{"formula": "Hf6Ge7Se7", "sg": "I4/mmm, no. 139", "xc": "r2SCAN+rVV10", "magnetization M [μB/atom]": 0.00}
{"formula": "InSn4Sb", "sg": "R-3m", "xc": "r2SCAN meta-GGA", "magnetization M [μB/atom]": 0.00}